DFT results

| formula | space group | theory | remark | result |
|---|---|---|---|---|
| S5SeZn6 | R3m, #160 | Stillinger-Weber (force field) | - | V/N 20.3 Å^3/atom |
| Al4BaSe4SrTe4 | C222, #21 | GW (G0W0 from HSE06) | - | lowest photon energy hν with α ≥ 10 μm⁻¹ 4.477 eV; reflectivity R(λ = 589 nm) 16.23 %; real part of the complex refractive index at 589 nm 2.350; absorption index k at 589 nm 0.000; real part of the complex refractive index at 193 nm 2.825; absorption index k at 193 nm 1.997 |
| PbGe6S2Se5 | C2/m | vdW-DF2 | doubtful: it includes the strain energy of another functional's geometry | E_f -0.20 eV per atom |
| Cu2MgSe4Si | I-42m, #121 | r2SCAN | - | calculated energy gap 1.24 eV |